Formula	Space group	Case	Method	Formation energy [eV per atom]	experiment
monoclinic AgCd<sub>2</sub>InS<sub>4</sub>	No. 8	-	r2SCAN meta-GGA	-0.67	-
rhombohedral Sr<sub>2</sub>IrSi	No. 160	-	r2SCAN+rVV10	-0.58	-
rhombohedral La<sub>3</sub>IrPt	No. 146	-	r2SCAN meta-GGA	-0.90	-
orthorhombic calcium metavanadate	No. 62	-	r2SCAN meta-GGA	-2.80	CaV2O6 (C2/m): formation enthalpy -2329.3 kJ/mol, or -2.6824 eV/atom (single crystal, 298 K)
Ti3Cu4Al2	P-3m1	no spin	r2SCAN meta-GGA	-0.26	-
monoclinic Gd<sub>7</sub>Ni<sub>8</sub>SbO<sub>16</sub>	No. 12	-	HSE06 hybrid DFT	-2.26	-
monoclinic Mg<sub>4</sub>SiS<sub>6</sub>	No. 9	-	r2SCAN+rVV10	-1.42	-
orthorhombic cobalt digermanide	No. 64	-	DFT (PBEsol)	-0.24	-
tetragonal Cs<sub>2</sub>In<sub>7</sub>Sb	No. 99	-	r2SCAN+rVV10	-0.28	-
3R-tantalum carbosulfide	-	-	r2SCAN+D4	-1.08	-
CuMg2InTe4	I-42m	-	r2SCAN+rVV10	-0.66	-
cubic Eu<sub>2</sub>CuH<sub>6</sub>	No. 225	-	r2SCAN meta-GGA	-0.43	-